Computed values

crystal & space group & functional & result \\
\hline
Cs$_{3}$Ag$_{3}$Sb$_{2}$ & R$\bar{3}$m & r²SCAN+rVV10 & Pugh's ratio B/G 2.57; longitudinal sound velocity v$_{L}$ 2.34 km/s; transverse sound velocity 1.18 km/s; average acoustic velocity 1.33 km/s; θ$_{D}$ 119 K; κ$_{min}$ 0.24 W m-1 K-1 \\
Zr3Ru2Cu & P4/mmm & r²SCAN & Cu quadrupolar coupling magnitude 5.57 MHz; highest-frequency Cu NQR line 2.78 MHz \\
MgCuAuIn & F$\bar{4}$3m & r²SCAN & N(E$_{F}$) 0.23 per eV per atom \\
V$_{6}$Mo$_{3}$Cr & P2$_{1}$/m & r²SCAN & C$_{44}$ 88.2 GPa; C$_{55}$ 85.7 GPa; C$_{66}$ 66.3 GPa; C$_{15}$ 38.1 GPa; C$_{25}$ -20.8 GPa; C$_{35}$ 2.0 GPa \\
NaBa$_{3}$Tc$_{2}$O$_{9}$ & P$\bar{3}$m1 & r²SCAN & ΔH$_{f}$ -2.39 eV atom⁻¹ \\
Cu$_{2}$CdSnTe$_{3}$S & Cm & r²SCAN+rVV10 & m$_{e}$*[010] 0.19 m0; effective mass of electrons at an angle of 25° to the crystallographic c axis 0.19 m0; effective mass of electrons at an angle of 25° to the normal of the (100) plane 0.24 m0 \\
BaPt$_{2}$Sb$_{2}$ & C2/m & r²SCAN & C$_{46}$ 19.5 GPa \\
Ca$_{2}$Al$_{2}$Se$_{5}$ & P$\bar{3}$m1 & r²SCAN+rVV10 & ΔH$_{f}$ -1.52 eV atom⁻¹ \\
ZrSe$_{2}$S & P2$_{1}$/m & r²SCAN+rVV10 shifted to the HSE06 gap & RI (λ = 589 nm, ⊥ ab plane) 3.09; index of refraction along b at a wavelength of 589 nm 3.34; index of refraction for a-polarized light (589 nm) 3.72 \\
V$_{4}$AlSiC$_{2}$ & P$\bar{6}$m2 & r²SCAN & average volume per atom 11.5 Å^3/atom \\
La$_{4}$GeCBi & Cmcm & r²SCAN & N(E$_{F}$) 0.48 per eV per atom \\
Zr$_{6}$RhZn$_{5}$ & Immm & r²SCAN & average volume per atom 18.2 Å^3/atom \\